First-principles data

Calculations on the N–N complex (N(O)–N(O)) in hexagonal GeO2 (charge 0, atom: O with 2 Ge at 1.77 Å, 2.4 Å from the defect) with r²SCAN yield a ground-state partial charge on oxygen from Bader analysis of -1.25 e and an O Bader charge variation ΔQ with respect to the perfect lattice of 0.01 e.
With PBEsol on HSE06 geometries, we obtain for the Y–Ge complex (Y(Al)–Ge(Al)) in α-Al2O3 (R-3c) (charge 0, spin 1/2, about C3 symmetry, nucleus: Al with 6 O at 1.84 to 1.99 Å, 3.49 Å from the atom with the most spin, mean of 3 alike) (remark: this charge is never the stable one; the isotropic part lacks core polarization) an isotropic ²⁷Al HFCC of 6.34 MHz and a ²⁷Al dipolar hyperfine coupling b (A∥ = a_iso + 2b) of 0.75 MHz.
With HISS, we obtain for a Si dangling bond (backed by three O) with added NH2 near the interface of SiO2 on Si0.75Ge0.25(001) strained to Si (3.6 Å into the amorphous SiO2 from interface 2) (remark: one site in one model; the site was built around H, so may be tight; a lower structure may be missing; not checked against measurements) a dissociation energy into the defect plus a free NH2 radical (positive if bound), charge 0 conserved of 5.08 eV, a binding energy of NH2 (positive for bound) referenced to the free NH2 radical, EF at the valence-band maximum of Si0.75Ge0.25 of 5.07 eV, a NH2 binding energy vs. the free radical, positive when bound, EF at Si0.75Ge0.25 mid-gap of 5.08 eV and a binding energy of NH2 (positive for bound) referenced to the free NH2 radical, EF at the conduction-band minimum of Si0.75Ge0.25 of 5.08 eV.
Calculations on Ag substituting for Ga in zinc-blende AsGa (charge -1, spin 1/2, about C1 symmetry, nucleus: Ag with 4 As at 2.51 to 2.55 Å, part of the defect, 2.55 Å from the atom with the most spin) with PBEsol on HSE06 geometries (remark: transition-metal guests' couplings missed their lab check; sensitive to the k-mesh; the orbital term is left out, and may be large) yield an isotropic component of the silver-107 hyperfine tensor of 7.93 MHz and an anisotropic ¹⁰⁷Ag hyperfine constant b (A∥ = a + 2b) of -8.21 MHz.
With PBEsol on HSE06 geometries, we obtain for an O vacancy with added H (charge +1; 0.1 Å into the amorphous SiO2 from the interface; nearest its centre are H at 0.0 Å, Si at 1.5 Å and O at 2.4 Å) in a stack of a-SiO2/a-InGaZnO4 stack (model 2) (remark: atoms' shifts narrowly missed their lab check; one small model of the interface; includes a wider rearrangement of the stack) an initial-state shift in the 3d binding energy of one indium atom caused by the defect centered 3.0 Å away of 0.40 eV, an initial-state shift in the 1s binding energy of one oxygen atom caused by the defect centered 3.0 Å away of 0.29 eV, an initial-state shift in the 2p binding energy of one zinc atom caused by the defect centered 3.1 Å away of 0.35 eV, a defect-induced Si 2p BE shift without final-state effects (one atom 3.3 Å from the defect center, lower signed value of the 2 site types there) of 0.18 eV, an initial-state Si 2p core-electron binding energy shift (ΔCEBE) induced by the defect on one atom lying 3.3 Å from its centre, the higher in value of 2 classes at that radius of 0.30 eV and an initial-state shift in the 1s binding energy of one oxygen atom caused by the defect centered 3.4 Å away of 0.51 eV.
Calculations on an m-Hf0.5Zr0.5O2 (-111) slab in vacuum (P21/c, 6 cation layers) (Hf and Zr in alternate planes, with 2 H2O taken up on each face, doped with 2 Gd for Hf and 1 O vacancy per 44 Å² cell, dopants in the second cation layer at the face with the higher vacuum level before doping) with r2SCAN+rVV10 (remark: not checked against measurements; sensitive to the arrangement of H) yield a doping-induced shift in the vacuum-level offset (high-E_vac side minus low-E_vac side, as assigned before doping) of -0.43 eV.
Calculations on dissolved Ca in RuTi (Pm-3m) (rich limits set by the pure elements or spontaneous vacancies, ignoring other compounds) with RPBE on r2SCAN geometries (remark: the same calculation in r2SCAN missed its lab check; may not be converged with the cell's size; this route is in doubt) yield a Ru-rich equilibrium activation enthalpy of diffusion via V_Ru, with its most stable site as the zero of energy of 9.35 eV, a Ru-rich equilibrium activation enthalpy of diffusion via V_Ti, with its most stable site as the zero of energy of 4.33 eV, a Ti-rich equilibrium activation enthalpy of diffusion via V_Ru, with its most stable site as the zero of energy of 4.91 eV and a Ti-rich equilibrium activation enthalpy of diffusion via V_Ti, with its most stable site as the zero of energy of 5.81 eV.
Calculations on interstitial Au in tetragonal PbTiO3 (P4mm) with G0W0@r2SCAN + r2SCAN relaxation energies (remark: a lower state may be missing; spin-orbit coupling matters here, and is left out; less sure for a partly filled d or f shell; the host's gap is unsure; not converged with the cell's size; not checked against measurements) yield a (+3/+1) level relative to the valence band maximum of 1.34 eV.
Calculations on the saddle point for O migration into the Al/Ru-terminated (110) surface of RuAl (the most weakly bound atom of an adsorbed layer of 10.5 O atoms/nm² (8 per cell), with the others left on the surface, between its most stable site on the surface and that up to 2.15 Å deep) with rev-vdW-DF2 (remark: the saddle leads to a state with another adatom moved) yield a wavenumber ν̃ of the lower of two localised O modes across the path in a static lattice of 550 cm⁻¹ and a wavenumber ν̃ of the higher of two localised O modes across the path in a static lattice of 593 cm⁻¹.
Calculations on Ce substituting for Mg in ordered Mg0.5Zn0.5O (Pmc21) (an ordered alloy) with r2SCAN with HSE06 band edges (remark: a further charge may be stable; not checked against measurements) yield an upper limit of the stable charge-state range of 2 e and a lowest stable charge state of 0.00 e.
Calculations on an ordered monolayer of the sulfonic acid C6H6O3S (R-SO3H → RSO3* + H*, R = phenyl, H* on a surface anion) on bare GaN(10-10) with BEEF-vdW on rev-vdW-DF2 geometries (remark: not checked against measurements; a small difference, which magnifies errors) yield a grafting energy per additional molecule between grafting densities of 2.43 and 3.04 nm⁻² (negative = favourable) of -3.6 eV and a grafting energy per additional molecule between grafting densities of 3.04 and 4.06 nm⁻² (negative = favourable) of -2.6 eV.
Calculations on a 5-layer stack of BN in Ab Ca Bc Ab Ba stacking (sites lettered from the bottom, anions in capitals) with optB86b-vdW (remark: not checked against measurements; this method probably binds layers somewhat too strongly) yield an interlayer adhesion energy per interface of 25.49 meV/Å^2.
With HSE, we obtain for the vacancy–Ga complex (V(O)–Ga(Zr)) in monoclinic O2Zr (charge -2, spin 1/2, on the O site with 3 Zr at a mean 2.09 Å, about C1 symmetry) a sum of Ga atomic spin populations of 0.06 electrons, a sum of O atomic spin populations of 0.29 electrons and a sum of Zr atomic spin populations of 0.65 electrons.
Calculations on N on O's site next to a vacancy of O in bixbyite In2O3 (Ia-3) (net spin 1 μB at charge +2 and 0 μB at charge +1, in a metastable form at charge +1) with HISS (remark: one charge is never the lowest (negative U)) yield an offset ΔQ of the potential energy curve minima for charge states +2 and +1 of 3.52 amu^½ Å and a largest atom displacement on changing charge state, +2/+1 of 0.39 Å.
With ωB97X-D3(BJ), we obtain for the transition state of the gas-phase abstraction Nb(CH3)3Cl2 + H → Nb(CH2)(CH3)2Cl2 + H2 (doublet path) a d(C–H) of the breaking bond of 1.30 Å, a MBO of the breaking C–H bond of 0.50, a H···H distance (forming bond) of 0.96 Å and a forming H···H Mayer bond order of 0.46.
Calculations on HCHO on Ir(100) with RPBE//rev-vdW-DF2 (remark: the same calculation in rev-vdW-DF2 missed its lab check on binding energies) yield a harmonic Gibbs free energy of adsorption at 10 Pa and 200 °C of 0.65 eV, a harmonic Gibbs free energy of adsorption at 10 Pa and 300 °C of 0.92 eV and a harmonic Gibbs free energy of adsorption at 10 Pa and 400 °C of 1.18 eV.
With r²SCAN, we obtain for vacancy-mediated Be diffusion in CW2 (P-31m) (on W's site, paired with a vacancy of W) (remark: not checked against measurements) a vacancy–solute binding energy, positive for attraction of 0.15 eV.
With rev-vdW-DF2, we obtain for an ordered monolayer of the alcohol C12H26O (R-OH → RO* + ½ H2, R = dodecyl) on bare Al(111) (4.84 molecules per nm², 1 per cell) (remark: not checked against measurements) a surface work function prior to functionalisation of 4.32 eV.
With optB86b-vdW, we obtain for a bilayer of BiTeCl (Te-Bi-Cl from the bottom) in AbC AbC stacking (sites lettered from the bottom, anions in capitals) (remark: not checked against measurements; sensitive to the choice of valence shells) a d_int (distance between the layers' facing atomic planes) of 2.960 Å.
With PBEsol on HSE06 geometries, we obtain for the vacancy–Ti complex (V(O)–Ti(Hf)) in zircon-type HfO4Si (charge -2, spin 1, about Cs symmetry, nucleus: Si with 3 O at 1.69 to 1.70 Å, 2.85 Å from the atom with the most spin) (remark: the isotropic part lacks core polarization) an isotropic hyperfine constant a(²⁹Si) of 31.6 MHz and an axial component b of the ²⁹Si hyperfine tensor (A∥ = a + 2b) of 2.11 MHz.
With HISS, we obtain for oxygen-vacancy–chlorine complex near the interface of an amorphous HfO2 film on amorphous InGaZnO4 (5.7 Å into the amorphous HfO2 from interface 1) (remark: one site in one model; a metastable level in HSE06; the passivant doesn't stay bonded at the defect; the defect moves or rebonds away from this site; includes a wider rearrangement of the stack; its depth differs with its charge; the same calculation in HSE06 missed its lab check) a trap energy ET − EV for the +3/+2 transition, with respect to the a-InGaZnO4 valence band of 2.49 eV.
Calculations on a Zn atom (bonded to 3 O and 1 H; to 4 O without the defect; 1.73 Å from the defect) at an O vacancy holding one H (charge -1; as H on metal; the missing O was bonded to 2 Ga and 1 Zn; nearest metals Ga at 1.2 Å, Ga at 1.7 Å, Zn at 2.7 Å, Ga at 3.5 Å and Zn at 3.6 Å) in amorphous gallium-zinc oxide (1:1 Ga:Zn) with r²SCAN (remark: such values missed their lab check; a learned potential made the glass; metals trap two of the electrons) yield a ⁶⁷Zn quadrupolar coupling constant C_Q of 19.7 MHz and an asymmetry parameter of the nuclear quadrupole interaction of 0.23.
Calculations on O interstitial at the asymmetric Σ27 (1 -4 1)/(-11 -4 5) grain boundary in bcc W (θ = 35.4°) (site ranked 80 of 88 from the most stable by a learned potential, 0.78 solute atoms per nm²) with LAK + Landauer transport (remark: the same calculation in r2SCAN missed its lab check on pure metals' clean boundaries; it moved off that site as it relaxed) yield an excess specific resistance relative to the clean boundary of 0.241 fΩ m², a specific resistance (resistance × area) of 1.90 fΩ m², an electron reflection coefficient R (mean), (1 -4 1) side incidence of 59.5 %, an electron reflection coefficient R (mean), (-11 -4 5) side incidence of 57.9 % and a conductance per area from the Landauer formula of 0.3095 ×10¹⁵ S/m².
With transition-state theory on HSE06-D3(BJ)//r2SCAN+rVV10, we obtain for the reaction Ga(CH3)3(g) + H* → Ga(CH3)2* + CH4(g) (exchange with a surface group; the two bonds swap partners) at a surface Ge atom next to Si on H-terminated Si(001)-(2×1) (2.36 nm² cell) (remark: not checked against measurements) a log10 of the first-order rate constant in s⁻¹ for barrier crossing from the adsorbed state at 800 °C of 7.9 and a log10 of the first-order rate constant in s⁻¹ for barrier crossing from the adsorbed state at 1000 °C of 8.6.
With LAK ΔSCF on r2SCAN geometries, we obtain for the nearest metal to an H on metal at an O vacancy holding one H (charge +1) in amorphous gallium-zinc oxide (2:1 Ga:Zn) (remark: not checked against measurements; a learned potential made the glass; some sites include a lasting rearrangement of the glass) a 1σ spread of the Ga 2p core-level binding-energy shift over 23 sites where that atom is Ga of 0.35 eV.
Calculations on a Zn atom (bonded to 4 O at 1.92 to 2.00 Å) (the 2nd highest in coupling of 3 such) in amorphous In-Zn oxide (In:Zn = 1:5) (defect-free, quenched sample 6) with HSE06 on r2SCAN geometries (remark: such values missed their lab check; a learned potential made the glass) yield a ⁶⁷Zn quadrupolar coupling constant C_Q of -13.4 MHz.
With rev-vdW-DF2, we obtain for the transition state for diffusion of C into the Mo(100) surface (1.3 C atoms/nm², between its most stable site on the surface and that up to 2.15 Å deep) a wavenumber ν̃ of the lower of two localised C modes across the path in a static lattice of 407 cm⁻¹ and a wavenumber ν̃ of the higher of two localised C modes across the path in a static lattice of 792 cm⁻¹.
With r²SCAN, we obtain for cleavage through a sheet of S on Rh sites in the (111) plane of Rh (Fm-3m) (4.0 S per nm² or 1 per 4 primitive cells of the plane, neutral cell, cut between atomic planes 2.19 Å apart) (remark: r2SCAN probably overstates the clean faces' magnetism) a traction at a rigid opening displacement of 0.25 Å of 22.8 GPa, a traction at a rigid opening displacement of 0.45 Å of 26.6 GPa, a traction at a rigid opening displacement of 0.9 Å of 20.4 GPa, a traction at a rigid opening displacement of 1.4 Å of 11.6 GPa and a traction at a rigid opening displacement of 2.2 Å of 3.89 GPa.
Calculations on the reaction Ru(acac)2(CO)2* → Ru(CH3C(O)CHC(CH2)O)(acac)(CO)2* + H* on Ru(10-15) precovered with 5.9 O per nm² (1.69 nm² cell, acac: acetylacetonate) with harmonic transition-state theory on RPBE//rev-vdW-DF2 (remark: the layer rearranges into a higher form than its reference, and a lower one may exist; the search may have missed a lower arrangement of the layer; may be too fast, as any rise to the separated fragments isn't counted; the reactant is unbound in this method, so this means little) yield a 200 °C forward rate constant, log10(k/s⁻¹) of 0.4, a 300 °C forward rate constant, log10(k/s⁻¹) of 2.6 and a 400 °C forward rate constant, log10(k/s⁻¹) of 4.1.
Calculations on an isolated V adatom on O-terminated TiN(111) (a full O monolayer in place of the next N layer) with rev-vdW-DF2 (remark: the same calculation in r2SCAN+rVV10 missed its lab check on metal adatoms; functionals disagree on its spin; an idealized termination) yield a ΔE_ads from the free atom (negative = exothermic) of -4.651 eV.
With r2SCAN on PBEsol geometries, we obtain for random substitution of cobalt by silicon in Co2Si (Pnma) (12.0 per 100 lattice sites, or 18% of the Co sites, begun with parallel moments) (remark: any ferromagnetism of this host is weak, and may not be real; a cell changed shape, which a film might not allow; this functional tends to overestimate metals' moments) an average magnitude of the atomic magnetic moments of 0.25 Bohr magnetons and a largest local magnetic moment magnitude of 1.08 Bohr magnetons.
With HSE06 ΔSCF on r2SCAN+rVV10 geometries, we obtain for a W atom (bonded to 6 C) of intact adsorbed W(CO)6 on clean β-Si3N4(0001) surface (coverage 0.67 per nm²) (remark: its lab check passed, but had no case like this; the surface is metastable, as it has a lower form; its calibration, in a metal, may not carry over; less sure for a transition metal in a compound) an EB(W 4f7/2) (adsorbate-free surface E_vac = 0, calibrated to one experimental line) of 34.73 eV.